{"formula": "H–Si(100)(2×1) with one Si–H bond per dimer atom", "case": "band of the bend of SiH bonded to three Si (8 modes per cell) at the reacting site before the step Si-H* + Hf(OMe)4 → Si-Hf(OMe)3* + MeOH, simulation cell of 1.2 nm²", "xc": "DFT (PBEsol)", "remark": "not checked against measurements", "infrared intensity I_⊥ (per cell, field perpendicular to the surface plane) [km/mol]": 0.6}
{"formula": "β-Si3N4(0001) with 6.0 NH2/nm² and 6.0 NH/nm²", "case": "band of the symmetric N-H stretch of weakly hydrogen-bonded NH2 bonded to Si (5 modes per cell) at the reacting site after the step N-H* + MoF6 → N-MoF5* + HF, simulation cell of 1.5 nm²", "xc": "r2SCAN+rVV10", "remark": "not checked against measurements; other bonds also changed, which the equation doesn't show; the product may have lower forms", "infrared intensity I_⊥ (per cell, field perpendicular to the surface plane) [km/mol]": 35}